When the reaction [C4H11NSi]H* + RuO4 → [C4H11NSi]ORuO2(OH)* at a full inhibitor layer of bis(dimethylamino)dimethylsilane (bound by SiMe2(NMe2)2 + H* → SiC4H12N* + C2H7N; 0.7 per nm²) on model SiOCH: methylated a-SiO₂, 2.8 Si-CH₃ nm⁻², 1.4 OH nm⁻² (A = 1.45 nm², P = 10 Pa) is calculated with transition-state theory on optB88-vdW//r2SCAN+rVV10 (remark: not checked against measurements; one patch of a glass that a learned potential made; the product can fall back, so it assumes a further step that takes 1 s; the slab may have a lower form; with estimated vibrations), the log10 of the net rate per site in s⁻¹, ignoring competing reactions (150 °C) is 1.5, the log10 of the net rate per site in s⁻¹, ignoring competing reactions (250 °C) is -1.2 and the log10 of the net rate per site in s⁻¹, ignoring competing reactions (350 °C) is -3.1.
We ran HSE06 on r2SCAN geometries on an O atom (bonded to 2 In and 2 Zn; 3.58 Å from the defect) at an O vacancy (charge 0; the missing O was bonded to 1 Ga and 2 Zn; nearest metals Ga at 1.4 Å, Zn at 1.8 Å, Zn at 1.9 Å, Ga at 2.9 Å and Ga at 3.0 Å) in InGaZnO₄ quenched into the amorphous state at 3 K ps⁻¹ (remark: such values missed their lab check; a learned potential made the glass) and found that its quadrupole coupling C_Q of ¹⁷O is -2.14 MHz.